Computed values

r2SCAN+U+rVV10 run on Ni3Fe2(SeO3)6·2H2O (P-1) finished: density = 4.35 g/cm³, energy above competing phases = -9 meV/atom
r2SCAN+rVV10 run on SrAg2GeSe4 (I222, No. 23) finished: density = 5.72 g/cm³, energy above competing phases = -7 meV/atom, cohesive energy = 3.68 eV/atom
r2SCAN meta-GGA run on Cu3Au4 (I4/mmm, No. 139) finished: density = 15.52 g/cm³, energy above competing phases = 22 meV/atom, cohesive energy = 3.65 eV/atom, states at Fermi level = 0.28 per eV per atom
r2SCAN meta-GGA run on Nb2P4O15 (P21, No. 4) finished: density = 3.09 g/cm³, energy above competing phases = 15 meV/atom, cohesive energy = 5.79 eV/atom
r2SCAN meta-GGA run on Ga3PSe3 (Pmn21, No. 31) finished: density = 4.76 g/cm³, energy above competing phases = 6 meV/atom, cohesive energy = 3.43 eV/atom
r2SCAN meta-GGA run on CaAuIn (Pnma, No. 62) finished: density = 8.15 g/cm³, energy above competing phases = -44 meV/atom, cohesive energy = 3.40 eV/atom, states at Fermi level = 0.38 per eV per atom
r2SCAN meta-GGA run on NdCo2B2 (I4/mmm) finished: density = 7.46 g/cm³, energy above competing phases = -58 meV/atom, states at Fermi level = 0.36 per eV per atom
HSEsol run on ZnGa7Al8Sb16 (P1, No. 1) finished: density = 4.97 g/cm³, energy above competing phases = 17 meV/atom
r2SCAN+rVV10 run on Zn3Al2Te6 (C2, No. 5) finished: density = 5.19 g/cm³, energy above competing phases = 10 meV/atom, cohesive energy = 3.04 eV/atom
r2SCAN+rVV10 run on TlHoS2 (R-3m, No. 166) finished: density = 7.09 g/cm³, energy above competing phases = -37 meV/atom
r2SCAN meta-GGA run on alpha-sodium monouranate finished: density = 5.97 g/cm³, energy above competing phases = -28 meV/atom, cohesive energy = 5.53 eV/atom; vs experiment: Na2UO4 (orthorhombic, Fmmm): density = 5.51 g/cm³
r2SCAN meta-GGA run on CeGa3 (P63/mmc) finished: density = 7.11 g/cm³, energy above competing phases = 6 meV/atom, cohesive energy = 3.72 eV/atom, states at Fermi level = 0.85 per eV per atom
r2SCAN meta-GGA run on MgPtO3 (R-3, No. 148) finished: density = 8.25 g/cm³, energy above competing phases = 18 meV/atom, cohesive energy = 4.76 eV/atom
r2SCAN+rVV10 run on chalcopyrite ZnSiSb2 finished: density = 5.16 g/cm³, energy above competing phases = 40 meV/atom, cohesive energy = 3.02 eV/atom
r2SCAN+rVV10 run on barite-type perchlorate of potash finished: density = 2.68 g/cm³, energy above competing phases = 5 meV/atom, cohesive energy = 3.07 eV/atom; vs experiment: density = 2520 kg/m³ (298 K)
optB86b-vdW run on Ca2As (R-3m) finished: density = 2.45 g/cm³, energy above competing phases = 181 meV/atom, states at Fermi level = 0.93 per eV per atom
r2SCANh run on Al35SiAs18P18 (Pm) finished: density = 3.09 g/cm³, energy above competing phases = 24 meV/atom
r2SCAN+rVV10 run on Cu4MnSe4 (I-42m, No. 121) finished: density = 6.05 g/cm³, energy above competing phases = 31 meV/atom, cohesive energy = 3.74 eV/atom, states at Fermi level = 0.47 per eV per atom
r2SCAN meta-GGA run on Lu3SeS2 (P-3m1, No. 164) finished: density = 9.16 g/cm³, energy above competing phases = 17 meV/atom, cohesive energy = 5.54 eV/atom, states at Fermi level = 0.44 per eV per atom
r2SCAN meta-GGA run on Pt15GaB16 (Cm, No. 8) finished: density = 14.14 g/cm³, energy above competing phases = 70 meV/atom, cohesive energy = 6.01 eV/atom, states at Fermi level = 0.18 per eV per atom
r2SCAN meta-GGA run on Pd13Ge2 (C2/m) finished: density = 11.36 g/cm³, energy above competing phases = 38 meV/atom, cohesive energy = 4.28 eV/atom, states at Fermi level = 0.72 per eV per atom
r2SCAN meta-GGA run on LaIr3Ge2 (P6/mmm, No. 191) finished: density = 13.46 g/cm³, energy above competing phases = 9 meV/atom, cohesive energy = 6.23 eV/atom, states at Fermi level = 0.22 per eV per atom
r2SCAN+rVV10 run on manganese bismuth telluride (Bi2MnTe4) (R-3m, No. 166) finished: density = 7.30 g/cm³, energy above competing phases = 12 meV/atom, cohesive energy = 2.99 eV/atom
r2SCAN meta-GGA run on BaSr2Al5 (P63/mmc) finished: density = 3.41 g/cm³, energy above competing phases = -10 meV/atom, cohesive energy = 3.26 eV/atom, states at Fermi level = 0.39 per eV per atom
r2SCAN meta-GGA run on Ti6ZnGa (Pm-3) finished: density = 5.47 g/cm³, energy above competing phases = 6 meV/atom, cohesive energy = 4.29 eV/atom, states at Fermi level = 0.51 per eV per atom
r2SCAN meta-GGA run on MgZn2Se3 (Cc, No. 9) finished: density = 4.55 g/cm³, energy above competing phases = 12 meV/atom, cohesive energy = 3.08 eV/atom
r2SCAN+rVV10 run on ordered Cd0.5Zn0.5Se (P-4m2, No. 115) finished: density = 5.51 g/cm³, energy above competing phases = 14 meV/atom, cohesive energy = 2.86 eV/atom
r2SCAN meta-GGA run on Sc2ZrCo (Pnma, No. 62) finished: density = 4.94 g/cm³, energy above competing phases = 49 meV/atom, cohesive energy = 4.74 eV/atom, states at Fermi level = 1.02 per eV per atom
r2SCAN+rVV10 run on Ag2GeTeS2 (Cmc21) finished: density = 5.36 g/cm³, cohesive energy = 3.37 eV/atom
r2SCAN meta-GGA run on Pt2Cu (P-3m1) finished: density = 17.70 g/cm³, energy above competing phases = 33 meV/atom, cohesive energy = 5.19 eV/atom, states at Fermi level = 0.98 per eV per atom
r2SCAN+rVV10 run on Nb3SiTe6 (Pnma) finished: density = 6.81 g/cm³, energy above competing phases = -2 meV/atom, cohesive energy = 4.58 eV/atom, states at Fermi level = 0.35 per eV per atom; vs experiment: density = 6.991 g/cm³ (orthorhombic, single crystal, calculated from X-ray cell)
r2SCAN+rVV10 run on NaAlTe2 (I4/mcm, No. 140) finished: density = 4.42 g/cm³, energy above competing phases = -5 meV/atom, cohesive energy = 3.28 eV/atom